At the DFT-r2SCAN level, triclinic Y₆Ge₂Se₃S (space group No. 2) shows an a of 4.086 Å, a b-axis lattice constant of 8.198 Å and a c of 9.158 Å. At the DFT-HSE06 level, monoclinic Zn₂SnAs₃ (010) (space group No. 9) (12.2 Å thick film) shows a calculated bandgap of 0.00 eV. According to BEEF-vdW, a P_As center in tetragonal ScAsTe (space group No. 129) (1 in every 8 substituted) has an average DOS within approximately ±0.4 eV of the Fermi level of 0.330 states/eV per atom. According to DFT-r2SCAN, a neutral V_Ag center in tetragonal Ti₄AgIn₃ (space group No. 139) (32-atom cell, μi = μi(pure element)) has a formation energy of 1.77 eV. At the HSEsol level, a Rh_Ir center in D019 WIr₃ (space group No. 194) (1 in every 18 substituted) shows an average DOS within approximately ±0.4 eV of the Fermi level of 0.428 states/eV per atom. At the DFT-PBEsol level, a neutral V_Bi center in monoclinic BiGaO₃ (space group No. 8) (30-atom supercell) shows a net spin magnetization integrated over the cell of 1 μ_B and a largest on-site spin moment of 0.186 μ_B. According to HISS, monoclinic KNaTl₂O₂ (010) (space group No. 8) (5.3 Å thick film) has a VBM depth below vacuum of 3.85 eV. According to DFT-r2SCAN, O substituting for S in CoSeS (space group P213) (1 in 8) has an a of 5.601 Å, an avg. dopant–NN distance (4 neighbors) of 2.265 Å and a relative change in mean atomic volume of -1.596 %. At the DFT-r2SCAN level, Ta substituting for V in AlB2-type VB2 (space group P6/mmm) (1 in 8) shows an energy of substitution of 0.48 eV. According to DFT-r2SCAN, hexagonal Hf₆Si₂P (101̄0) (space group No. 189) (12.4 Å thick film) has a nearest-neighbor distance averaged over all atoms of 2.695 Å, a distance between the top and bottom atomic planes of the slab of 10.89 Å and a min. internuclear distance of 2.603 Å. According to v2-sregTM, an Ir_Ru center (site 2 of 3) in trigonal Sr₆Ru₃O₁₄ (space group No. 143) (1 in every 6 substituted) (remark: not the ground state) has an average DOS within approximately ±0.4 eV of the Fermi level of 0.310 states/eV per atom, a spin polarization around the Fermi energy of -38.44 %, a net spin magnetization integrated over the cell of 10.97 μ_B and a largest on-site spin moment of 1.886 μ_B. According to PET-MAD-S 1.6 (machine-learned potential), orthorhombic ScTi₂N₃ (010) (space group No. 71) (4.3 Å thick film) has a surface energy of 1.55 J m-2.